{"compound": "GaN", "space_group": "P63mc, hexagonal", "system": "As substituting for Ga at an IDB*-type inversion domain boundary on (10-10), q = 0", "method": "HSE06 on r²SCAN geometries", "remark": "not checked against measurements", "ΔE_seg (site adjacent to the fault plane, nearest position, negative = segregation favored) [eV]": -0.335}
{"compound": "RuAl", "space_group": "Pm-3m, cubic", "system": "titanium on an aluminum site at an antiphase domain boundary lying on (110), 1/2[1-11] translation, with the structure then moved off ideal parallel to the fault plane", "method": "RPBE on r²SCAN geometries", "remark": "not checked against measurements", "ΔE_seg (site adjacent to the fault plane, nearest position, negative = segregation favored) [eV]": -0.024}
{"compound": "Al3Sc", "space_group": "Pm-3m, cubic", "system": "ruthenium on the scandium sublattice at an SISF on (111), fault vector 1/3[-1-12]", "method": "RPBE on r²SCAN geometries", "remark": "not checked against measurements; the reference site may not be converged; a lower structure may be missing", "ΔE_seg (site adjacent to the fault plane, nearest position, negative = segregation favored) [eV]": -0.451}
{"compound": "Ti", "space_group": "P63/mmc, hexagonal", "system": "Sc solute atom at an Ti lattice site near the I2 SF on (0001)", "method": "RPBE on r²SCAN geometries", "remark": "not checked against measurements", "ΔE_seg (site adjacent to the fault plane, nearest position, negative = segregation favored) [eV]": 0.048, "segregation energy at the lowest-energy site near the fault (negative = bound) [eV]": 0.004}
{"compound": "Ru", "space_group": "P63/mmc, hexagonal", "system": "S solute atom at an Ru lattice site near the I2 SF on (0001)", "method": "PBEsol on r²SCAN geometries", "remark": "not checked against measurements; a lower structure may be missing", "ΔE_seg (site adjacent to the fault plane, nearest position, negative = segregation favored) [eV]": -0.557}
{"compound": "AlAs", "space_group": "F-43m, cubic", "system": "tellurium on an arsenic site at an antiphase domain boundary lying on (110), with an in-plane translation away from the ideal structure, q = +1", "method": "PBEsol on r²SCAN geometries", "remark": "not checked against measurements; the reference site may not be converged", "ΔE_seg (site adjacent to the fault plane, nearest position, negative = segregation favored) [eV]": 0.132, "segregation energy at the lowest-energy site near the fault (negative = bound) [eV]": 0.000}
{"compound": "AlP", "space_group": "F-43m, cubic", "system": "Sb_P at the (111) intrinsic stacking fault, q = 0", "method": "HSE06 on r²SCAN geometries (VASP)", "remark": "not checked against measurements", "ΔE_seg (site adjacent to the fault plane, nearest position, negative = segregation favored) [eV]": -0.018}
{"compound": "Rh", "space_group": "Fm-3m", "system": "interstitial B at the intrinsic stacking fault on (111)", "method": "r²SCAN", "remark": "not checked against measurements", "segregation energy at the lowest-energy site in the fault (negative = bound) [eV]": 0.235, "segregation energy at the lowest-energy site near the fault (negative = bound) [eV]": 0.023}
{"compound": "IrSi(011) slab with one As atom substituted at the Ir site 0.6 Å below its Si-terminated surface", "system": "cell edges b₀ < a₀ < c₀, As sits off the site in the optimized structure", "method": "RPBE on rescaled rev-vdW-DF2 geometries", "remark": "the same calculation in rev-vdW-DF2 missed its lab check on pure metals; reference state: a whole plane shifted sideways, so it may depend on the slab's size", "seg. energy (ref. like site at depth 3.5 Å, negative favors this site) [eV]": -1.47}
{"compound": "InSb", "space_group": "F-43m, cubic", "system": "Cd_In at the (111) intrinsic stacking fault, q = -1", "method": "PBEsol on rescaled r²SCAN geometries (VASP)", "remark": "not checked against measurements; uncertain by about 0.005 eV from the potential step across the fault", "dopant segregation energy at the site closest to the fault plane, taken from the side of the polar fault with the lower dopant energy, negative values meaning segregation is favored [eV]": 0.016, "dopant segregation energy at the most favorable site near the fault, taken from the side of the polar fault with the lower dopant energy, negative values meaning segregation is favored [eV]": 0.001}
{"compound": "GaAs", "space_group": "F-43m, cubic", "system": "bismuth on an arsenic site at an antiphase domain boundary lying on (110), with an in-plane translation away from the ideal structure, q = 0", "method": "PBEsol on rescaled r²SCAN geometries (VASP)", "remark": "not checked against measurements; the reference site may not be converged", "ΔE_seg (site adjacent to the fault plane, nearest position, negative = segregation favored) [eV]": -0.237}
{"compound": "InAs", "space_group": "F-43m", "system": "Sn on As's site at the coherent twin boundary on (111), a rotation twin, charge -1", "method": "HSE06 on r²SCAN geometries", "remark": "not checked against measurements", "dopant segregation energy at the site closest to the fault plane, taken from the side of the polar fault with the lower dopant energy, negative values meaning segregation is favored [eV]": 0.010, "dopant segregation energy at the most favorable site near the fault, taken from the side of the polar fault with the lower dopant energy, negative values meaning segregation is favored [eV]": 0.004}